Computed values

According to RPBE, a (110)-oriented zincblende InBi surface (remark: on (110), C nearest to In, O to Bi and In) has a RPBE energy of CO₂ fragments coadsorbed on neighboring sites of 1.78 eV.

At the RPBE level, the (101) surface of Y2GaAs (Cmcm) (remark: on (101), C next to Ga, O to Ga and Y) shows a RPBE energy of CO₂ fragments coadsorbed on neighboring sites of -1.21 eV.

According to RPBE, the (001) surface plane of orthorhombic KSn₃As₃ (potassium tin arsenide) (Pnma) (remark: on (001), C nearest to K, O to K and Sn) has a RPBE energy of CO₂ fragments coadsorbed on neighboring sites of 0.80 eV.